Compound  System  Theory  Remark  Electric quadrupole coupling constant C_Q of the O-17 nucleus [MHz]  Asymmetry parameter of the nuclear quadrupole interaction
InGaZnO<sub>4</sub> in the amorphous phase  O atom (bonded to 1 In and 2 Ga at 1.82 to 2.16 Å), defect-free, quenched sample 7  r²SCAN  such values missed their lab check; a learned potential made the glass  5.16  0.38